First-principles data

the reaction Rh(CH2CHCHCH2)* + O* → Rh* + CH2CHCHCH2O* on Rh(111) by r2SCAN+rVV10//rev-vdW-DF2 (remark: this method puts whole depositions too far uphill; the slab's lower magnetic state isn't used) → reaction energy for separately adsorbed reactants and products 0.78 eV
amorphous HfO<sub>2</sub> with 6.7 OH/nm², reaction O-[C3H9Si]* + Hf(MeCp)2Me2 → O-Hf(MeCp)2Me* + [C3H9Si]Me (Hf(MeCp)2Me2 = dimethylbis(methylcyclopentadienyl)hafnium) at a full inhibitor layer of (dimethylamino)trimethylsilane (bound by SiMe3(NMe2) + H* → SiC3H9* + C2H7N; 2.5 per nm²), less one molecule per cell,, 1.19 nm² periodic slab model by r2SCAN+rVV10 (remark: not checked against measurements; one patch of a glass that a learned potential made) → ΔE, separated reactants → adsorbed products 0.04 eV, reaction energy from the separated reactants to the separated products -1.05 eV
F-covered Ru(0001) (1.0 F atoms per nm² on the terrace), etch step *RuF5 + *F → RuF6(g) (the Ru is an adatom, and takes F from the terrace), in-plane supercell area: 1.01 nm2 by r2SCAN+rVV10 (remark: not checked against measurements; the open-shell product is less sure) → reaction energy to the separated products 6.49 eV, E<sub>des</sub> of the product from its lowest-energy adsorbed state found 5.06 eV
amorphous InGaZnO4, reaction In-O + H2O → In-OH + H-O of one molecule with one In-O bond, mean over 3 typical bonds by PBE0-D3(BJ) on r2SCAN+rVV10 geometries (remark: the same calculation in r2SCAN+rVV10 missed its lab check on reaction energies; a learned potential made the glass; the search is unsure in glasses with a metal; at some sites the attacked bond doesn't fully break; at some sites the search may have missed a lower form) → energy of the product minus that of the free molecule plus the empty glass 0.88 eV
the reaction cyclo[C(CH3)(O)CHCHCHCH]* → CH3C(O)CHCHCHCH* on Ir(111) by RPBE//rev-vdW-DF2 (remark: not checked against measurements) → reaction energy for separately adsorbed reactants and products -0.18 eV
CHNH<sub>2</sub>* → NH<sub>2</sub>* + CH* on Al-terminated Al<sub>3</sub>Ta(110) by optB88-vdW//rev-vdW-DF2 (remark: not checked against measurements) → reaction energy for separately adsorbed reactants and products -1.17 eV
dimerized Si<sub>0.5</sub>Ge<sub>0.5</sub>(100)-(2×1) with all dimer atoms singly capped by hydrogen, etch step H(g) → H (on the site's neighbour Si), with none of the surface's bonds parted (the first reaction of H• near the Si-Si back bond of (*Si)2SiH2; once the site has reacted with 1 H2), at a site with one Si that starts bonded to Si at 2.35, Si at 2.36, Si at 2.39 and Ge at 2.41 Å, 1.22 nm² cell by RPBE//r2SCAN+rVV10 (remark: not checked against measurements; one random arrangement of the alloy) → reaction energy ΔE<sub>r</sub> (product relative to isolated reactants) -0.69 eV
the reaction SiH2N(CH3)2* → SiHN(CH3)2* + H* on Si-terminated ZrSi2(021) (axes c < a < b) by RPBE//rev-vdW-DF2 (remark: not checked against measurements) → reaction energy for separately adsorbed reactants and products -0.35 eV
the reaction cyclo[C(CHCH3)CHCHCHCH]* → cyclo[C(CHCH2)CHCHCHCH]* + H* on Ni(111) by optB88-vdW//rev-vdW-DF2 (remark: not checked against measurements) → reaction energy for separately adsorbed reactants and products -0.06 eV
the reaction Si3H8* → SiH3SiHSiH3* + H* on Si-terminated tetragonal MoSi2(112) precovered with 16.9 Si per nm², 1.24 nm² cell by r2SCAN+rVV10//rev-vdW-DF2 (remark: not checked against measurements; the surface itself rearranges; the layer rearranges into a lower form than its reference; the layer has a lower arrangement that the search missed) → reaction energy for separately adsorbed reactants and products -1.60 eV
Si(100)-(2×1) surface with one OH and one H per dimer and all OH groups aligned on one side of the row, reaction OH* + BuSH → SBu* + H2O (BuSH = butanethiol), 1.18 nm² periodic slab model by optB88-vdW//r2SCAN+rVV10 (remark: not checked against measurements) → ΔE, separated reactants → adsorbed products -0.71 eV, reaction energy from the separated reactants to the separated products -0.19 eV, reaction energy from the separated reactants to the separated products, with the surface annealed -0.30 eV, energy of desorption of the volatile product 0.52 eV
the reaction SiH3N(CH3)2* → SiH2N(CH3)2* + H* on Si-terminated Mo5Si3(110) by RPBE//rev-vdW-DF2 (remark: not checked against measurements) → reaction energy for separately adsorbed reactants and products -0.73 eV
clean W(110) surface, reaction [S]* + HfCp(NMe2)3 → NMe2* + [S]Hf(C5H5)(NMe2)2* (HfCp(NMe2)3 = (cyclopentadienyl)tris(dimethylamido)hafnium) at a full inhibitor layer of butanethiol (bound by BuSH → C4H9* + S* + ½ H2; 2.7 per nm²), 1.48 nm² periodic slab model by r2SCAN+rVV10 (remark: not checked against measurements) → ΔE, separated reactants → adsorbed products 0.65 eV, reaction energy from the separated reactants to the separated products 3.57 eV
α-cristobalite SiO2(101) with 4.9 single silanols per nm², reaction O-SiHMe2* + H → O-SiMe2* + H2 (hydrogen abstraction by a radical; following O-H* + SiH2Me2 → O-SiHMe2* + H2; the grafted Si is bonded to one O of the surface), 1.63 nm² cell by HSE06-D3(BJ)//r2SCAN+rVV10 with a CCSD(T) cluster correction (remark: not checked against measurements) → reaction energy from separated reactants to separated products -0.41 eV, reaction energy from isolated reactants to adsorbed products (before desorption) -0.45 eV, ΔE<sub>des</sub> (gaseous product) 0.04 eV
reaction Al(CH<sub>3</sub>CH(CH<sub>2</sub>)CH<sub>3</sub>)* → Al* + CH<sub>3</sub>CH(CH<sub>2</sub>)CH<sub>3</sub>* on Al/Ir-terminated IrAl(110) by RPBE//rev-vdW-DF2 (remark: this method puts whole depositions too far uphill) → reaction energy for separately adsorbed reactants and products 1.15 eV
elementary step AlH<sub>3</sub>* + CuI* → AlH<sub>3</sub>I* + Cu* on Al-terminated θ-CuAl<sub>2</sub>(001) by optB88-vdW//rev-vdW-DF2 (remark: this method puts whole depositions too far uphill; the surface itself rearranges) → reaction energy for separately adsorbed reactants and products 0.10 eV
reaction Pt(Cp)* + H* → Pt* + CpH* on Si-terminated PtSi(011) (axes b < a < c) by optB88-vdW//rev-vdW-DF2 (remark: this method puts whole depositions too far uphill) → reaction energy for separately adsorbed reactants and products 0.02 eV
HF(a) + O(a) → OH(a) + F(a) on Mo(111) by rev-vdW-DF2 (remark: not checked against measurements) → reaction energy for separately adsorbed reactants and products -0.89 eV
SiH<sub>3</sub>CH<sub>3</sub>(ads) → SiH<sub>2</sub>CH<sub>3</sub>(ads) + H(ads) on Si-terminated CoSi<sub>2</sub>(111) by rev-vdW-DF2 (remark: not checked against measurements) → reaction energy for separately adsorbed reactants and products -0.95 eV
SiF<sub>2</sub>N(CH<sub>3</sub>)<sub>2</sub>* → N(CH<sub>3</sub>)<sub>2</sub>* + SiF<sub>2</sub>* on Si-terminated Mo<sub>3</sub>Si(110) by RPBE//rev-vdW-DF2 (remark: not checked against measurements) → reaction energy for separately adsorbed reactants and products 0.61 eV
loss of one I atom from adsorbed AlClI<sub>3</sub> to the Al/Rh-terminated RhAl(110) surface, leaving AlClI<sub>2</sub>* and I* by optB88-vdW//rev-vdW-DF2 (remark: this method puts whole depositions too far uphill; a pose with a barely broken bond is lower) → reaction energy for separately adsorbed reactants and products -0.68 eV
amorphous Si<sub>3</sub>N<sub>4</sub>, surface groups: 4.3 NH<sub>2</sub>/nm² + 4.3 NH/nm², reaction C2F3O2* + H* → CF3COOH at a full inhibitor layer of CF3COOH (bound by CF3COOH + NH2* → C2O2F3* + NH3; 3.4 per nm²), 1.16 nm² periodic slab model by ωB97M-V//r2SCAN+rVV10 (remark: r2SCAN+rVV10 missed its lab check on layers' densities and losses; its edge-sharing tetrahedra may be unusually reactive; one patch of a glass that a learned potential made; the slab has a lower form) → reaction energy to the separated products 3.96 eV
the reaction SiHOCH(CH2N(CH3)2)(CH3)* → SiOCH(CH2N(CH3)2)(CH3)* + H* on Ni/Si-terminated NiSi(111) by r2SCAN+rVV10//rev-vdW-DF2 (remark: not checked against measurements; the surface itself rearranges) → reaction energy for separately adsorbed reactants and products -1.23 eV
adsorbate-free Ge(001)-(2×1), reaction GeH2(g) → GeH2* (addition to dangling bonds; the Ge atom bridges the two sites) at neighbouring atoms of two dimers in one row (bare Ge and bare Ge), 2.56 nm² simulation cell by HSE06-D3(BJ)//r2SCAN+rVV10 (remark: not checked against measurements) → ΔE<sub>rxn</sub> from the separated reactants to the product -2.48 eV